When MoF$_{6}$(ads) → MoF$_{5}$(ads) + F(ads) on Mo(321) at a F precoverage of 10.8 nm⁻² (1.11 nm² cell) is calculated with optB88-vdW//rev-vdW-DF2 (remark: the same calculation in rev-vdW-DF2 missed its lab check on clean surfaces' barriers; any barrier to entering the layer is left out), the transition-state energy referenced to the vapor-phase reactant is -0.81 eV.